Simulation summary

Q: What does r2SCAN+U give for Sr₃ScV₂O₉ [No. 164]?
A: The main component V_zz of the EFG tensor at Sc is -0.58 ×10²¹ V/m², the (V_xx − V_yy)/V_zz at the Sc site is 0.15, the absolute value of eQV_zz/h at the scandium nucleus is 3.09 MHz, the maximum scandium nuclear quadrupole resonance (NQR) frequency is 0.661 MHz, the main component V_zz of the EFG tensor at V is -1.69 ×10²¹ V/m² and the (V_xx − V_yy)/V_zz at the V site is 0.22.

Q: What does DFT-r2SCAN give for MgIn₃Sn₂ [No. 65]?
A: The imaginary dielectric function ε_2 (interband only) at 0.5 eV is 146, the imaginary dielectric function ε_2 (interband only) at 0.75 eV is 121, the imaginary dielectric function ε_2 (interband only) at 1 eV is 78, the imaginary dielectric function ε_2 (interband only) at 1.25 eV is 51, the imaginary dielectric function ε_2 (interband only) at 1.5 eV is 37 and the imaginary dielectric function ε_2 (interband only) at 2 eV is 19.

Task: estimate the DFT-r2SCAN result for MgAl₈ [No. 139].
Answer: reflectance at 450 nm 90 %, reflectance at 550 nm 89 %, reflectance at 633 nm 88 % and reflectance at 650 nm 87 %

Task: estimate the r2SCAN+SOC result for Ag₂PtCl₂F₄ [No. 12].
Answer: VB spin splitting 0.00 meV, valence-band spin-splitting constant 0.00 eV Å, conduction-band spin splitting 0.00 meV and CB spin-splitting coefficient α 0.00 eV Å

Q: What does r2SCAN+rVV10 give for Rb₂Li₂ThS₄ [No. 12]?
A: The computed smallest direct gap is 3.00 eV and the computed energy gap including spin-orbit interaction is 2.96 eV.

Q: What does DFT-r2SCAN give for Pu₃PbH [No. 221]?
A: The L* is 77, the color coordinate a* is 2, the CIELAB b* (+ yellow, − blue) is 7 and the CIELAB chroma C* is 7.

Task: estimate the DFT-r2SCAN result for ordered Ta₀.₅Nb₀.₅Mo₇ [No. 65].
Answer: volume 15.9 Å^3/atom

Q: What does DFT-r2SCAN give for SrLa₂B₁₈ [No. 123]?
A: The L* is 55, the color coordinate a* is -10, the CIELAB b* (+ yellow, − blue) is -7 and the CIELAB chroma C* is 12.